monoclinic intermetallic Sc4PdPt5 in C2/m was studied in r²SCAN (remark: metallic, and in good metals electrons carry most of the heat), where its bulk modulus divided by modulus of rigidity equals 3.34, its compressional wave velocity equals 4.15 km/s, its transverse sound velocity equals 1.92 km/s, its average sound velocity equals 2.16 km/s, its Debye temperature (Θ_D) equals 247 K and its minimum lattice thermal conductivity κ_min equals 0.65 W/m·K.
LaMgZn11 in C2/m was studied in r²SCAN, where its electric field gradient V_zz at La equals 4.28 ×10²¹ V/m², its La-site field-gradient asymmetry parameter equals 0.04, its abs(C_Q) for La equals 21.3 MHz, its La NQR frequency ν_NQR (highest line) equals 4.57 MHz, its electric field gradient V_zz at Mg equals 0.65 ×10²¹ V/m² and its Mg-site field-gradient asymmetry parameter equals 0.23.
cubic Nd2O3 was studied in r²SCAN, where its CBM effective mass equals 0.57 m0.
Within r²SCAN, YSc2InC in P4/mmm is found to have an interband ε_2 at 0.5 eV of 23, an interband ε_2 at 0.75 eV of 17, an interband ε_2 at 1 eV of 15, an interband ε_2 at 1.25 eV of 14, an interband ε_2 at 1.5 eV of 14 and an interband ε_2 at 2 eV of 16.